{"compound": "Sc4C2SbP", "space_group": "P-6m2", "system": "neutral Sb on the P site (Sb_P), 32-atom cell, from the pure elements", "method": "r2SCAN+SOC", "formation energy [eV]": 1.36}
{"compound": "Sn2Pb3S4Se", "space_group": "Imm2", "system": "neutral Sn vacancy (V_Sn) (site 2 of 2), 30-atom cell, from the pure elements", "method": "LDA", "remark": "doubtful: it includes the strain energy of another functional's geometry", "formation energy [eV]": 1.50}
{"compound": "WTiMo2Te8", "space_group": "P-6m2", "system": "neutral W-on-Mo antisite, 48-atom cell, from the pure elements", "method": "PET-OMAD-S (machine-learned potential)", "remark": "doubtful: it includes the strain energy of another functional's geometry", "formation energy [eV]": 0.60}
{"compound": "VMnSe3", "space_group": "Pm", "system": "neutral Se vacancy (Vac_Se) (next to 3 V), 30-atom cell, from the pure elements", "method": "r2SCAN+rVV10", "formation energy [eV]": 2.16}
{"compound": "Pt3Ir", "space_group": "Pm-3m", "system": "neutral Ir vacancy (V_Ir), 32-atom cell, Ir-rich", "method": "MACE-MPA-0 (machine-learned potential)", "formation energy [eV]": 0.46}
{"compound": "BiIn2NiPd", "space_group": "P3m1", "system": "neutral Bi vacancy (V_Bi), 30-atom cell, from the pure elements", "method": "HSE06", "remark": "doubtful: it includes the strain energy of another functional's geometry", "formation energy [eV]": 0.74}
{"compound": "ordered Mg0.25Cd0.25Zn0.5Se", "space_group": "Pmm2", "system": "neutral native Se interstitial (Se_i), 32-atom cell, from the pure elements", "method": "HSE06", "formation energy [eV]": 1.56}
{"compound": "ordered W0.75Mo0.25C", "space_group": "P-6m2", "system": "neutral Mo vacancy (V_Mo), 32-atom cell, from the pure elements", "method": "HSE06", "remark": "doubtful: it includes the strain energy of another functional's geometry", "formation energy [eV]": 6.99}